DFT results

r2SCAN+rVV10//rev-vdW-DF2 gives the reaction HCl* → Cl* + H* on Ni-terminated δ-Ni2Si(100) (axes b < a < c) (remark: not checked against measurements) a reaction energy for separately adsorbed reactants and products of -1.16 eV.
rev-vdW-DF2//r2SCAN+rVV10 gives the reaction HfCp(NMe2)3 → Hf(C5H5)(NMe2)2* + NMe2* (HfCp(NMe2)3 = (cyclopentadienyl)tris(dimethylamido)hafnium) at a full inhibitor layer of benzaldehyde (bound by benzaldehyde → C7H5O* + ½ H2; 2.5 per nm²), less one molecule per cell, on bare Ru(0001) slab (A = 1.57 nm² per cell) (remark: not checked against measurements) a transition-state energy relative to the separated reactants of 1.00 eV, an activation barrier from the adsorbed state of 1.99 eV, an inhibitor-induced shift in transition-state energy (inhibited minus uninhibited surface, each at its best site) of 2.78 eV and an E(adsorbed products) − E(separated reactants) of 0.48 eV.
PBE0-D3(BJ)//ωB97X-D3(BJ) gives the gas-phase dissociative electron attachment e⁻ + Mo(CO)(N2) → Mo(N2)⁻ + CO (remark: not checked against measurements; a ground state's spin is unsure) a reaction threshold energy from thermochemistry at 0 K of 1.10 eV.
r2SCAN-D4//ωB97X-D3(BJ) gives the gas-phase dissociation Cu(acac)(N2) → Cu(N2) + acac (acac: acetylacetonato) (remark: not checked against measurements; a ligand is only loosely held, with no true bond) a bond dissociation energy D_0 of 4.61 eV.